Simulation summary

B1 RbCl
functional: DFT-PBEsol
incompressibility: 17 GPa
experiment: bulk modulus 16.21 GPa (rock salt, single crystal, 295 K, adiabatic, ultrasonic pulse)

RhCu2Al4 [Cmmm]
functional: DFT-PBEsol
incompressibility: 139 GPa

orthorhombic CrPt [Pmma]
functional: DFT-PBEsol
remark: not the ground state; doubtful
incompressibility: 296 GPa

hexagonal CsAcS2 [P63/mmc]
functional: DFT-PBEsol
incompressibility: 37 GPa

monoclinic Mo4CrW5Co2 [C2/m]
functional: DFT-PBEsol
incompressibility: 279 GPa

hexagonal Co6ZrSi4 [P-6m2]
functional: PET-OMat-S (machine-learned potential)
incompressibility: 204 GPa

tetragonal CrRu2Ni9 [P4/mmm]
functional: SevenNet-l3i5 (machine-learned potential)
incompressibility: 234 GPa

tetragonal NaGaGeSe4 [I-4]
functional: MACE-MPA-0 (machine-learned potential)
incompressibility: 21 GPa

monoclinic Pd8Zn2Pb [C2/m]
functional: PET-OMat-S (machine-learned potential)
incompressibility: 136 GPa

cubic CdAl7 [Fm-3m]
functional: MACE-MPA-0 (machine-learned potential)
incompressibility: 79 GPa

trigonal MgCd2ZnTe4 [P3m1]
functional: PET-OMAD-S (machine-learned potential)
incompressibility: 40 GPa

orthorhombic CoMo11 [Immm]
functional: EAM (force field)
incompressibility: 235 GPa